Calculated properties

At the r²SCAN level, La5InSe4 (310) [I4/m] shows a r2SCAN-calculated energy of nondissociative adsorption of H2 of -0.18 eV. At the r²SCAN level, ZnPtTeO6 [P312] shows a mean atomic volume of 11.3 Å³/atom. According to r²SCAN, WReBe3Si [P6_3mc] has a G of 149 GPa and an elastic modulus of 372 GPa. At the r²SCAN+rVV10 level, Nb2Pt6B [I4/mcm] shows a magnetic moment per atom of 0.00 μ_B/atom. At the r²SCAN level, Ti2Sb2O [I4/mmm] shows a crystal density of 5.56 g/cm3, a decomposition energy ΔE_d (compound minus competing phases) of 172 meV per atom, an energy of cohesion of 4.66 eV/atom and a density of states at the Fermi level of 0.65 per eV per atom. At the HSE06 level, IrVO4 [Cmcm] shows a formation energy from the elements of -1.67 eV/atom. According to r²SCAN, LiNbO3-type LiUO3 has a compression modulus of 93 GPa. According to r²SCAN+rVV10, the (011) surface of WSi7Se8S7F [P1] has an E_surf of 0.51 J m⁻². At the HSE06 level, Hg3Cd4O6(OH)Cl [C2/m] shows a calculated lowest direct bandgap of 1.84 eV. According to G0W0 with spin-orbit coupling, ZnBeTe2 [P-4m2] has a calculated bandgap of 2.72 eV. At the HSE06 level, BaMg3Ga2Ge2O10Cl2 [P-1] shows a HSE06 Fermi surface complexity factor for electrons of 1, a minimum eigenvalue of the electron effective mass tensor at the HSE06 level of 0.35 mₑ, a HSE06 conduction-band effective mass in the heavy-mass direction of 0.42 mₑ, a HSE06 minimum direct CB1–CB2 splitting near the CBM of 0.29 eV, an assured electron complexity factor (HSE06) of 1 and an assured electron density-of-states effective mass (HSE06) of 0.37 mₑ. At the r²SCAN level, AgMg15O16 (001) [I4/mmm] shows an E_ads(H) with this run's functional of -0.91 eV. According to HSE06 with 40% exact exchange, Ca2AuSb [Fm-3m] (share: 40) has a HSE06 gap at a Fock exchange fraction of 40% of 0.47 eV. At the r²SCAN level, Zr9Ta2C10O2 [P-3m1] shows a magnetic moment per atom of 0.00 μ_B/atom. According to r²SCAN, ScAl7O12 [R3] has a crystal density of 3.99 g/cm3, a decomposition energy ΔE_d (compound minus competing phases) of 40 meV per atom and an energy of cohesion of 6.50 eV/atom. According to r²SCAN, with faces that a learned potential relaxed and DFT didn't, Fe2RuHg [P4_2/mcm] has a formation energy of a 5 nm nanoparticle from MLIP-relaxed slabs (no DFT relaxation) of 0.474 eV/atom.